First-principles data

Formula & Space group & Theory & Surface formation energy [J/m^2] \\
\hline
Ru2Zr(11-20) slab & P6_3/mmc & r2SCAN & 2.44 \\